DFT results

TaNiB (space group Pnma) by r2SCAN -> magnetic moment per atom 0.00 μ_B/atom
intermetallic CaSc5V3 (space group P6_3/mcm) by r2SCAN -> magnetic moment per atom 0.00 μ_B/atom
NaLaMgWO6 (space group P21) by r2SCAN -> magnetic moment per atom 0.00 μ_B/atom
Ga2Ge3N4 (space group P1) by r2SCAN -> magnetic moment per atom 0.00 μ_B/atom
LiCo2Rh (space group Pm) by r2SCAN (remark: the magnetic order is undecided) -> magnetic moment per atom 1.00 μ_B/atom
V2MoO7 (space group P-1) by r2SCAN+U+rVV10 -> magnetic moment per atom 0.00 μ_B/atom
ScGaO2 (scandium gallium oxide) (space group P-3) by r2SCAN -> magnetic moment per atom 0.00 μ_B/atom
PbCu2Se2 (lead copper selenide) (space group Pnma) by r2SCAN+rVV10 -> magnetic moment per atom 0.00 μ_B/atom
intermetallic La5In3 (space group P6_3/mcm) by r2SCAN (remark: the magnetic order is undecided) -> magnetic moment per atom 0.32 μ_B/atom
Mn5Al2Si3 (manganese aluminum silicide) (space group P4mm) by r2SCAN -> magnetic moment per atom 0.36 μ_B/atom
SrHf2CoP4 (strontium hafnium cobalt phosphide) (space group P-6m2) by r2SCAN -> magnetic moment per atom 0.00 μ_B/atom
intermetallic Ti5Mn4 (space group P-31m) by PBEsol -> magnetic moment per atom 0.00 μ_B/atom
Na4Cu2Co2O5 (space group P42/mnm) by r2SCAN+U -> magnetic moment per atom 0.00 μ_B/atom
MnMoO(PO4) (space group C2/c) by r2SCAN -> magnetic moment per atom 0.25 μ_B/atom
intermetallic Fe2Pd3CuAl6 (space group P-3m1) by PBEsol -> magnetic moment per atom 0.00 μ_B/atom
Co3AuO6 (space group C2/m) by r2SCAN+U -> magnetic moment per atom 0.00 μ_B/atom
Fe3Al2 (space group I41/amd) by r2SCAN -> magnetic moment per atom 0.00 μ_B/atom
K5TiWO2F11 (space group Cm) by r2SCAN -> magnetic moment per atom 0.00 μ_B/atom
BaCaB4C4 (space group P4/nbm) by r2SCAN -> magnetic moment per atom 0.00 μ_B/atom
HgNiO3 (mercury nickel oxide) (space group R-3c) by r2SCAN -> magnetic moment per atom 0.00 μ_B/atom
Cu2CoScO5 (copper cobalt scandium oxide) (space group Pna2_1) by r2SCAN+U -> magnetic moment per atom 0.00 μ_B/atom
Cs5InTe4 (cesium indium telluride) (space group I-42m) by r2SCAN+rVV10 -> magnetic moment per atom 0.00 μ_B/atom
TaMo2C2 (tantalum molybdenum carbide) (space group Cmcm) by r2SCAN -> magnetic moment per atom 0.00 μ_B/atom
NaHg4SbTe3 (space group P-43m) by r2SCAN -> magnetic moment per atom 0.00 μ_B/atom
Ir3O7 (iridium oxide) (space group C2/c) by r2SCAN+rVV10 -> magnetic moment per atom 0.00 μ_B/atom
In5Mo6O19 (space group P321) by r2SCAN -> magnetic moment per atom 0.00 μ_B/atom
Hf3GeC2 (space group Cmcm) by r2SCAN -> magnetic moment per atom 0.00 μ_B/atom
AgGaSiO5 (space group C2/c) by r2SCAN -> magnetic moment per atom 0.00 μ_B/atom
Cr4Ti5Si3O20 (space group P1) by r2SCAN+U -> magnetic moment per atom 0.00 μ_B/atom
Ni3ZrO5 (nickel zirconium oxide) (space group Cm) by r2SCAN+U -> magnetic moment per atom 0.00 μ_B/atom
ordered InTe0.5Se2.5 (space group P-3m1) by r2SCAN+rVV10 -> magnetic moment per atom 0.00 μ_B/atom
ordered Sn0.5Si0.5P (space group P2_12_12_1) by r2SCAN+rVV10 -> magnetic moment per atom 0.00 μ_B/atom